DFT results

[r2SCAN meta-GGA] amorphous Hf65La19Ti16 oxide (remark: a learned potential made the glass): dielectric constant κ (static) = 22.0
[r2SCAN meta-GGA] Si0.56Ge0.24Al0.2O1.9 glass (remark: a learned potential made the glass): dielectric constant κ (static) = 4.88
[a learned potential] Ge0.4Si0.17Se0.383S0.047 glass: specific mass = 4.026 g cm⁻³, number density n = 36.98 atoms/nm³, average CN = 3.133
[r2SCAN+rVV10] Si0.91O0.09 glass (mass density 2.122 g cm⁻³) (remark: a learned potential made the glass): modulus of elasticity = 95.6 GPa, mean coordination number (MCN) = 3.78, average bond length = 2.318 Å, formation energy = -0.0835 eV atom⁻¹, pressure = -2.9 GPa
[r2SCAN meta-GGA] W0.79N0.21 glass (remark: a learned potential made the glass): gravimetric density = 17.04 g cm⁻³, mean coordination number (MCN) = 10.9, average bond length = 2.752 Å, formation energy = 0.193 eV atom⁻¹
[r2SCAN meta-GGA] amorphous Si45H40N15 at 2.065 g/cm³ (remark: a learned potential made the glass): dielectric constant κ (static) = 8.87
[r2SCAN meta-GGA] In0.51Ga0.32Al0.17O1.5 glass (remark: a learned potential made the glass): dielectric constant κ (static) = 14.6
[r2SCAN meta-GGA] amorphous W75N15Hf10 (remark: a learned potential made the glass): gravimetric density = 16.95 g cm⁻³, mean coordination number (MCN) = 11.5, average bond length = 2.821 Å, formation energy = 0.105 eV atom⁻¹
[r2SCAN+rVV10] Zn0.64Ga0.14Si0.14Sn0.08O1.29 glass (remark: a learned potential made the glass): gravimetric density = 5.157 g cm⁻³, modulus of elasticity = 99.5 GPa, mean cation coordination number = 4.42, average bond length = 1.939 Å, formation energy = -1.92 eV atom⁻¹
[r2SCAN with HSE06's shift] As0.34Sb0.08Te0.58 glass (remark: a learned potential made the glass; this method failed a lab check: Tauc gap, between like materials): calculated E_g (Tauc) = 0.568 eV
[r2SCAN meta-GGA] In0.18Sb0.2Te0.52S0.1 glass (remark: a learned potential made the glass): dielectric constant κ (static) = 28.6
[r2SCAN with HSE06's shift] Si0.74Ba0.26O1.74 glass (remark: a learned potential made the glass): calculated E_g (Tauc) = 6.32 eV, n (λ = 633 nm) = 1.583